According to r²SCAN, cubic Zr4FeZn3 in Im-3m has a magnetic moment per atom of 0.00 μB/atom.

At the r²SCAN level, cubic Ba4As3 in I-43d shows a magnetic moment per atom of 0.00 μB/atom.

According to r²SCAN, orthorhombic Sc3NiSi2 in Pnma has a magnetic moment per atom of 0.00 μB/atom.

According to r2SCANh, rhombohedral HgSn4S8 in R-3m has a magnetic moment per atom of 0.00 μB/atom.

According to r2SCAN+rVV10, zinc-blende AlAs in F-43m has a magnetic moment per atom of 0.00 μB/atom.

At the r2SCAN+rVV10 level, PbCrO(BO3) in Pnma shows a magnetic moment per atom of 0.00 μB/atom.

At the r²SCAN level, ZrNb3N6 in P21/m shows a magnetic moment per atom of 0.00 μB/atom.

At the HSE06+D3 level, rhombohedral sodium hexachlorohafnate (Na2HfCl6) in R-3 shows a magnetic moment per atom of 0.00 μB/atom.

At the r²SCAN level, monoclinic CsTl3Se2 in C2/m shows a magnetic moment per atom of 0.00 μB/atom.

At the r²SCAN level, triclinic Cu7InP16 in P1 shows a magnetic moment per atom of 0.00 μB/atom.

According to HSE06, orthorhombic barium metatantalate (BaTa2O6) in Pbam has a magnetic moment per atom of 0.00 μB/atom.

According to r2SCAN+rVV10, monoclinic Na3ZnSb3 in C2/m has a magnetic moment per atom of 0.00 μB/atom.

According to r²SCAN, monoclinic cobalt monogermanide has a magnetic moment per atom of 0.00 μB/atom.

According to r²SCAN, monoclinic LuWN3 in C2/c has a magnetic moment per atom of 0.00 μB/atom.

At the PBE0 level, FeSi17N24 in Pm (remark: the magnetic order is undecided) shows a magnetic moment per atom of 0.10 μB/atom.

According to r²SCAN, cubic TmPaTc2 in Fm-3m (remark: 4f moments left out) has a magnetic moment per atom of 0.00 μB/atom.

According to r²SCAN, tetragonal Ba4ZrNb9O18 in I4/mmm has a magnetic moment per atom of 0.00 μB/atom.

According to r2SCAN+D4, Ge2As2Te5 in P-3m1 has a magnetic moment per atom of 0.00 μB/atom.

According to r²SCAN, hexagonal MoRu3 in P6_3/mmc has a magnetic moment per atom of 0.00 μB/atom.

At the r²SCAN level, tetragonal BeGeSb2 in I-42d shows a magnetic moment per atom of 0.00 μB/atom.

According to r²SCAN, Sm3Ni6Ga2 in Im-3m (remark: 4f moments left out) has a magnetic moment per atom of 0.00 μB/atom.

According to PBEsol, monoclinic Ta44MnB90 in C2/m (remark: the magnetic order is undecided) has a magnetic moment per atom of 0.02 μB/atom.

At the r²SCAN level, rhombohedral Ba3In(BO3)3 in R-3 shows a magnetic moment per atom of 0.00 μB/atom.

According to r²SCAN, body-centered tetragonal protactinium has a magnetic moment per atom of 0.00 μB/atom.

According to r2SCAN+rVV10, tetragonal Sr2Ca2As2O in I4/mmm has a magnetic moment per atom of 0.00 μB/atom.

According to HSE06, Ca4ZrN4 in P-1 has a magnetic moment per atom of 0.00 μB/atom.

At the r²SCAN level, orthorhombic Er3Pd4Al4 in Immm (remark: 4f moments left out) shows a magnetic moment per atom of 0.00 μB/atom.

At the r2SCANh level, cubic Y27SbN26 in Fm-3m shows a magnetic moment per atom of 0.00 μB/atom.

At the r2SCAN+rVV10 level, spinel ZnSc2Se4 shows a magnetic moment per atom of 0.00 μB/atom.

At the r²SCAN level, hexagonal NdNi2Al3 in P6/mmm (remark: 4f moments left out) shows a magnetic moment per atom of 0.00 μB/atom.

At the r2SCAN+rVV10 level, trigonal Hf6ON2 in P-31m shows a magnetic moment per atom of 0.00 μB/atom.

At the r²SCAN level, orthorhombic Ti3V2Mn3 in Immm shows a magnetic moment per atom of 0.00 μB/atom.